{"compound": "Li₃TlGa₂O₆", "space_group": "P3̄1m", "method": "DFT-HSE06", "computed E_g^dir [eV]": 3.03, "computed E_gap with SO coupling [eV]": 3.01}
{"compound": "Bi₂Sn₂O₇", "space_group": "P4₁2₁2", "method": "DFT-HSE06", "computed E_g^dir [eV]": 3.79}
{"compound": "Rb₃As₂Cl₉", "space_group": "P3̄m1", "method": "DFT-HSE06", "computed E_g^dir [eV]": 3.06}
{"compound": "TiFeOsSi", "space_group": "F4̄3m", "method": "DFT-r2SCAN", "computed E_g^dir [eV]": 0.89}
{"compound": "Cu2SiSe3", "space_group": "P21/c", "method": "DFT-HSE06", "computed E_g^dir [eV]": 1.97, "computed E_gap with SO coupling [eV]": 1.92}
{"compound": "Sr2TiGeO6", "space_group": "P4/mmm", "method": "DFT-HSE06", "computed E_g^dir [eV]": 3.86}
{"compound": "InPSe₂S₂", "space_group": "P2₁", "method": "HSE06+D3", "computed E_g^dir [eV]": 2.98, "density [g/cm3]": 4.11}
{"compound": "Al5As3S3", "space_group": "I212121", "method": "DFT-HSE06", "computed E_g^dir [eV]": 2.62, "computed E_gap with SO coupling [eV]": 2.50}